Simulation summary

| formula | case | theory | remark | net Rh growth per cycle (200 °C) [atoms/nm²] |
|---|---|---|---|---|
| thermal ALD of Rh on Rh(111) from Rh(hfac)(CO)2, then (CH3)2NNH2 | doses: 10 Pa for 2 s then 100 Pa for 10 s, with 5 s purges, hfac: hexafluoroacetylacetonate | a mean-field microkinetic model on r2SCAN+rVV10//rev-vdW-DF2 (worse than guessing on published processes) | this model missed its lab check; the model has no sink for the precursor's carbon, so any that stays limits growth; the slab's lower magnetic state isn't used; no growth of Rh, with solid C favoured; that may be false, as this functional puts deposition too far uphill | 0.013 |